Calculated properties

B2GP-PLYP-D3(BJ)//ωB97X-D3(BJ) predicts that the gas-phase dissociative ionization e⁻ + BH2(SiMe3) → BH(SiMe3) + H⁺ + 2 e⁻ (remark: not checked against measurements) has a thermochemical threshold E_th(0 K) of 17.78 eV.
BEEF-vdW on rescaled rev-vdW-DF2 geometries predicts that substitutional Ti at the Ta site 4.0 Å below the Al-terminated Al3Ta(110) surface (remark: the same calculation in rev-vdW-DF2 missed its lab check on pure metals) has a substitution energy of Ti for Ta relative to bulk Ti and bulk Ta of -0.31 eV.
PBEsol + Boltzmann transport with a constant relaxation time gives L12 InMg3 (#221) (cell and coordinates from the r²SCAN meta-GGA) (remark: the same calculation in r2SCAN missed its lab check on Hall coefficients for a constant mean free path; the mean Hall coefficient's sign depends on the scattering that is assumed) an ordinary R_H (295 K, B → 0) of 0.039 ×10⁻¹⁰ m³/C.
r2SCAN gives the O interstitial in cubic Al2Au (#225) (lowest-energy site, O coordinated by 2 Al) an energy quantum of the softest of the three localised oxygen vibrations with the host held fixed of 11 meV, a second-lowest of the three local vibrational mode energies of O (host atoms fixed) of 44 meV and a vibrational quantum hν of O in a rigid host (stiffest of three modes) of 97 meV.
PBEsol predicts that the band of the symmetric Si-H stretch of SiH3 bonded to Ge (one mode per cell) at the reacting site after the step SiH3CH3(g) → SiH3* + CH3* (at neighbouring atoms of two dimers in one row (bare Ge and bare Ge)) on otherwise H-covered Si(001)-2×1 (2.4 nm² cell) (remark: not checked against measurements; the product may have lower forms; rough, from few k-points) has an in-plane infrared intensity I_x + I_y per cell of 27 km/mol.
r2SCAN+rVV10 predicts that a 5-layer stack of BN in Ab Bc Cb Ac Ca stacking (stacking listed bottom to top, anions in uppercase) has a lattice constant set equal to that of the freestanding monolayer of 2.498 Å.
HSE06 gives the H interstitial in 2H-WS2 (2H polytype, at the measured lattice, charge +1, D3h symmetry, local vibrational mode: the highest of 3, 2-fold degenerate) a wave number within the harmonic approximation of 1605 cm^-1.
ωB97M-V//ωB97X-D3(BJ) predicts that the gas-phase dissociative electron attachment e⁻ + Mo(CO)4(SMe2) → Mo(CO)3(SMe2)⁻ + CO (remark: not checked against measurements) has a thermochemical threshold E_th(0 K) of 0.68 eV.
r2SCAN+rVV10 gives the band of the bend of OH bonded to two Hf (the highest in wavenumber of 5 such; one mode per cell) at the reacting site after the step O-H* + HfCl4 → O-HfCl3* + HCl on OH-terminated monoclinic HfO2(001) (7.6 bridging OH nm⁻²) (cell area 1.1 nm²) (remark: not checked against measurements; the product may have lower forms) an IR band intensity per simulation cell (electric field along the surface normal) of 0.1 km/mol.
ωB97M-V/SMD//B3LYP-D4 gives the first intermediate in the aqueous cleavage of the Si-O bond of Si(OH)3-OHf(OH)3 (a cluster model of a silicate of Hf) by HF (3 further explicit waters, etchant at 1 mol/L, associative path; at this point: adduct) a Si-O WBO (bond to leaving group) of 0.73, an intrinsic atomic orbital (IAO) charge on the Si center of 1.88 e, a q_IAO(leaving O) of -0.97 e and a bond order (Wiberg) of the new Si–F linkage of 0.42.
B2GP-PLYP-D3(BJ)//ωB97X-D3(BJ) gives gaseous RuH(CO)⁺ (triplet, cation of: carbonylhydridoruthenium) (remark: the singlet is spin-contaminated, so the true gap is probably about twice this) a singlet–triplet electronic energy gap (E_S − E_T) of 0.31 eV.
HISS predicts that a Si dangling bond (backed by two Ge and one Si) with added S near the interface of HfO2/SiO2 on Si0.75Ge0.25(001) strained to Si (0.6 Å into Si0.75Ge0.25 from interface 4, bottom Si0.75Ge0.25 (001) face / SiO2) (remark: one site in one model; shallow levels aren't counted; a lower structure may be missing; the passivant also bonds to other atoms) has a charge state with the lowest formation energy at every Fermi level in the Si0.75Ge0.25 gap of -1 e.
transition-state theory on ωB97M-V//r2SCAN+rVV10 gives H2 adsorbed on a full inhibitor layer of butylphosphonic acid (bound by BuPO3H2 + OH* → PC4H10O3* + H2O; 0.7 per nm²) on methylated amorphous SiO2 with 2.8 Si-CH3/nm² and 1.4 OH/nm² (model of SiOCH) (A = 1.45 nm², P = 10 Pa) (remark: r2SCAN+rVV10 missed its lab check on layers' densities and losses; one patch of a glass that a learned potential made; the slab may have a lower form) a common logarithm of the fraction of sites occupied by the intact molecule at equilibrium at 250 °C, disregarding reactions of -7.9.
HSE06 gives the Al interstitial in zincblende GaAs (remark: a charge may not be stable; a lower state may be missing; this method missed its lab check) a highest stable charge q of 3 e.
r2SCAN+rVV10 gives aniline adsorbed on bare Co(0001) slab (0.84 nm² supercell) a molecular adsorption energy (negative if bound) of -2.09 eV.
r2SCAN+rVV10 predicts that bis(dimethylamino)dimethylsilane adsorbed on TiN(111) terminated by a full O overlayer where the next N plane would sit, with one H per three O (0.93 nm² supercell) has a dipole moment change per cell upon adsorption (positive end outward = positive) of 0.32 e Å, an adsorbate-induced work function shift of -0.64 eV, a ZPVE contribution to the adsorption energy of 0.02 eV and a harmonic adsorption entropy at 250 °C and 1 bar of -205 J/(mol K).
transition-state theory on rev-vdW-DF2//r2SCAN+rVV10 gives tetrakis(tert-butoxo)hafnium adsorbed on a full inhibitor layer of butanal (bound by butanal → C4H7O* + ½ H2; 4.0 per nm²) on bare W(110) slab (A = 1.48 nm², P = 10 Pa) (remark: not checked against measurements; with estimated vibrations) a common logarithm of the fraction of sites occupied by the intact molecule at equilibrium at 250 °C, disregarding reactions of -12.1.
r2SCAN+rVV10 gives the reaction [C4H9S]* + Ru(tmm)(CO)3 → [C4H9S]Ru(tmm)(CO)2* + CO (Ru(tmm)(CO)3 = tricarbonyl(trimethylenemethane)ruthenium) at a full inhibitor layer of butanethiol (bound by BuSH → C4H9S* + ½ H2; 5.7 per nm²), less one molecule per cell, on bare Ru(0001) (1.57 nm² cell) (remark: not checked against measurements; other bonds change too) a reaction energy from the separated reactants to the separated products of 0.19 eV.
rev-vdW-DF2//r2SCAN+rVV10 gives the reaction Ga(NMe3)* + 3 F* → Ga vacancy + GaF3(NMe3)(g) at a top Ga atom (originally bonded to 3 F and 2 O) on fluorinated β-Ga2O3 (010) surface with an F coverage of 11.6 nm⁻² (1.37 nm² surface cell) (remark: not checked against measurements; the surface is metastable, as it has a lower form) a desorption energy of the volatile etch product of 3.85 eV.
r2SCAN+rVV10 gives P21/c HfO2 with 6.25% of the cations replaced by Al, charge-balanced by O vacancies at 1.56% site concentration (epitaxial constraint: polar phase (001), biaxial strain 0%, orientation of lowest energy for this phase, 1 SQS, Hf30Al2O63) a density of 9.847 g cm⁻³ and an effective polar phonon frequency ω_eff of 345 cm^-1.
a collision-limit estimate on ωB97M(2)//PBE0-D3(BJ) gives the gas-phase reaction SnMe3(SiMe3) → SnMe3 + SiMe3 (remark: not checked against measurements) an upper bound on log10(k∞/s⁻¹) at 200 °C of -13.1, an upper bound on log10(k∞/s⁻¹) at 300 °C of -7.5 and an upper bound on log10(k∞/s⁻¹) at 400 °C of -3.6.
r2SCAN predicts that a Zn atom (bonded to 4 O; 3.01 Å from the defect) at an O vacancy holding one H (charge -1; as H on metal; the missing O was bonded to 2 Ga and 1 Zn; nearest metals Ga at 1.6 Å, Zn at 2.0 Å, In at 3.0 Å, Zn at 3.2 Å and Zn at 3.4 Å) in amorphous In-Ga-Zn oxide (In:Ga:Zn = 1:1:2) (remark: not checked against measurements; a learned potential made the glass; it may ionize in a larger cell; metals trap two of the electrons, and in HSE06 such forms are almost never as stable as charge +1; includes a lasting rearrangement of the glass; without the cell's charged background, about 0.2 eV higher per unit of positive charge; with the core hole its sign may differ) has an initial-state contribution to the Zn 1s binding energy shift from the average over Zn atoms in the defect-free film of 0.08 eV and an initial-state contribution to the Zn 1s binding energy shift, referenced to the same atom with no defect present of 0.09 eV.
r2SCAN+rVV10 predicts that Ir_3/TiO2(110) (rutile, clean surface) (putative global minimum, unreacted with the surface) (remark: this method missed its lab check; depends on the slab's thickness) has an island binding energy per atom with respect to well-separated adatoms (> 0 if bound) of 1.78 eV, an energy required to detach a single atom from the cluster onto the bare surface as an isolated adatom of 2.71 eV, an energy per metal atom referenced to the bulk phase of the metal of 3.13 eV and a per-atom atomisation energy of the adsorbed cluster into gas-phase atoms, leaving the clean slab of 4.45 eV.
r2SCAN predicts that VIr3 (Pm-3m) (remark: not checked against measurements) has a total Fermi surface area, summed over both spins of 28.5 Å⁻², an average Fermi velocity of 6.86 ×10⁵ m/s and a density of states at the Fermi level of 0.420 states/(eV atom).
ωB97M-V//ωB97X-D3(BJ) gives the gas-phase dissociative electron attachment e⁻ + InMe2(tBu) → InMe2⁻ + tBu (remark: not checked against measurements) a thermochemical threshold E_th(0 K) of 0.98 eV.
scalar-relativistic r2SCAN gives an isolated pair of neutral Zn and I atoms (lowest electronic state found) a HOMO energy at 0.7 Å of -2.17 eV, a HOMO energy at 0.8 Å of -2.00 eV, a HOMO energy at 0.9 Å of -2.24 eV, a HOMO energy at 1 Å of -2.60 eV, a HOMO energy at 1.1 Å of -3.00 eV and a HOMO energy at 1.2 Å of -3.38 eV.
r2SCAN+rVV10 gives polar orthorhombic (Pca21) ZrO2 with Al on 6.25% of the cation sites and compensating vacancies on 1.56% of the O sites ((001) film at -1% biaxial strain, one quasi-random Zr30Al2O63 cell, lowest unconstrained path found for polarization reversal in 32 formula units) (remark: not checked against measurements) a switching barrier E_b of 41.7 meV per formula unit.
rev-vdW-DF2 predicts that the reaction RhCl3* + B* → RhCl2* + BCl* on the Rh(111) surface (remark: this method missed its lab check) has an E_a relative to separately adsorbed reactants of 0.43 eV.
r2SCAN+rVV10 gives an inhibitor layer of 1-hexyne (bound by BuCCH → C6H9* + ½ H2) on bare Cu(111) slab (1.48 nm² supercell) (remark: this method missed its lab check on layers' densities and losses) a reaction energy per newly adsorbed molecule as the surface density rises from 4 to 4.7 molecules/nm² of -0.90 eV, a reaction energy per newly adsorbed molecule as the surface density rises from 4.7 to 5.4 molecules/nm² of -0.98 eV, a reaction energy per newly adsorbed molecule as the surface density rises from 5.4 to 6.1 molecules/nm² of -1.42 eV and a reaction energy per newly adsorbed molecule as the surface density rises from 6.1 to 6.7 molecules/nm² of 0.71 eV.
RPBE on rescaled r2SCAN geometries gives an isolated 0.72 nm thick (110) slab of cubic ScAl3 (#221) (thickness 5 atomic layers, two Al-terminated surfaces, plus an ordered top-side N adlayer, areal density 4.2 at./nm², T = 300 K, I ∥ [1-10]) (remark: not checked against measurements) a ballistic conductance per unit width for a Fermi level shift of -0.2 eV of 3.08 G₀/nm, a ballistic conductance per unit width for a Fermi level shift of -0.1 eV of 3.61 G₀/nm, a ballistic conductance per unit width for a Fermi level shift of +0.1 eV of 3.38 G₀/nm and a ballistic conductance per unit width for a Fermi level shift of +0.2 eV of 3.24 G₀/nm.
ωB97X-D3(BJ) predicts that gaseous MoF4(NH2)⁻ (triplet, anion of: amidotetrafluoromolybdenum) has a ZPVE of 0.914 eV, a min. harmonic vib. freq. of 138 cm^-1 and a highest vibrational frequency in the harmonic approximation of 3688 cm^-1.
optB88-vdW//rev-vdW-DF2 gives dissociation of adsorbed AlClF2 into adsorbed AlF2 and an adsorbed Cl atom on Al-terminated γ-TiAl(110) (remark: this method puts whole depositions too far uphill) a reaction energy at infinite separation of the adsorbed species of 0.46 eV.